Simulation summary

r²SCAN run on RuSb2Sr (Cmcm) finished: cell volume per atom = 24.7 A^3/atom
G0W0 with the Bethe-Salpeter equation (from r2SCAN) run on Al3BaLiN4 (Cm) finished: computed G0W0+BSE optical gap = 3.19 eV, energy of the lowest-lying direct excitonic state at the G₀W₀+BSE level = 3.26 eV, computed exciton binding energy included in the optical gap = 0.42 eV
HSE06 run on La5O12Y3 (I2_13) finished: computed E_g^dir = 5.27 eV, density = 5.68 g cm⁻³
HSEsol run on Cu12Hg6SiSn5Te24 (C2) finished: density = 6.74 g cm⁻³, signed distance to the hull of all other phases (positive above) = 1 meV per atom
r2SCAN+U run on Mn15O16 (Immm) finished: density = 5.19 g cm⁻³, signed distance to the hull of all other phases (positive above) = 22 meV per atom
r²SCAN run on HgTiTeO6 (Pna21) finished: magnetic moment = 0.00 μB/atom
r2SCAN, harmonic run on D019 yttrium trialuminide (P6_3/mmc) finished: min ω_opt(Γ) (r2SCAN, < 0 if imaginary) = 132 cm⁻¹, highest Γ-point phonon frequency without LO-TO splitting (r2SCAN) = 332 cm⁻¹, r2SCAN frequency of the softest cell-doubling mode (imaginary shown as negative) = 69 cm⁻¹, frequency of the most unstable phonon mode from r2SCAN (negative, or 0 if all modes are stable) = 0 cm⁻¹, highest r2SCAN phonon frequency = 333 cm⁻¹, avg. phonon freq. (DFT, r2SCAN) = 223 cm⁻¹
HSE06 with spin-orbit coupling run on Tl2CdGeS4 (I-42m) finished: computed electronic band gap = 1.35 eV
r²SCAN run on I3LiPb3Se4Si (P6_3), As_{Se} finished: room-temperature linewidth of the acceptor emission band = 0.36 eV
RPBE run on Cd4Hf6N3Tl2 (C2/m), (001)-oriented surface (remark: on (001), O next to Cd, H to Tl) finished: RPBE energy barrier for dissociative chemisorption of H2O(g) = 1.28 eV, DFT-RPBE transition state energy for dissociative chemisorption of H2O = 1.28 eV, RPBE dissociative adsorption energy of H2O (adjacent fragments) = 0.98 eV
r²SCAN run on Ni5Si4 (P2_1/m), (10-1)-oriented surface, without spin polarization finished: E_vac − E_F = 4.72 eV
r²SCAN run on B4NiSc (I4/mmm) finished: rigidity modulus = 119 GPa, Young's modulus = 299 GPa